DFT results

PBEsol run on CdHgZnTe3 [Imm2], ε_biax = -1.5% in the (001) plane (remark: doubtful: the gap is so narrow that the bands may be inverted) finished: hole effective mass (harmonic mean over directions) = 0.068 m_e
PBE run on HfSn3O8 [Pmmm], strained +0.75% in shear between [100] and [001] (remark: doubtful: the differences between the cells may be largely numerical noise or rounding) finished: hole effective mass (harmonic mean over directions) = 1.611 m_e
PBEsol run on Ba2ScTaO6 [Pmm2], ε_biax = -2% in the (010) plane (remark: doubtful) finished: hole effective mass (harmonic mean over directions) = 1.602 m_e
r2SCAN run on ordered Li2MgSi0.5Ge0.5O4 [Pm] (remark: doubtful) finished: hole effective mass (harmonic mean over directions) = 3.105 m_e